With TASK, we obtain for an O vacancy with 2 La in place of 2 Hf beside it near the interface of amorphous HfO2 on monolayer WS2 (1.1 Å into the amorphous HfO2 from interface 1) (remark: one site in one model; a metastable level in HSE06; a nearby site is lower; a lower state of another sort isn't counted; involves a charge at which the stack's own anions bond to each other; the same calculation in HSE06 missed its lab check) a Fermi level at the +2/+1 charge-state crossover, relative to the monolayer WS₂ VBM of 0.34 eV.